Calculated properties

monoclinic HfO2 [P21/c], vacancy of O next to a vacancy of O, on the O site with 4 Hf neighbours at a mean 2.20 Å and the O site with 3 Hf neighbours at a mean 2.08 Å, net spin 0 μB at charge +2 and 1 μB at charge +1, in a metastable form at charge +2; HSE06 (remark: the pair isn't bound at some charges; such barriers missed their lab check, and real ones can be far lower); classical barrier to electron trapping by the defect in charge state +2, from configuration-coordinate curves 0.54 eV; electron capture barrier from Marcus theory (initial charge state +2) 0.49 eV
monoclinic ZrO2 [P21/c], Au on Zr's site, net spin 1 μB at charge -4 and 0 μB at charge -5; HISS (remark: it has rearranged away from the named sites; one charge is never the lowest (negative U); an unsure charge correction; such barriers missed their lab check, and real ones can be far lower); classical barrier to electron trapping by the defect in charge state -4, from configuration-coordinate curves 0.00 eV; electron capture barrier from Marcus theory (initial charge state -4) 0.00 eV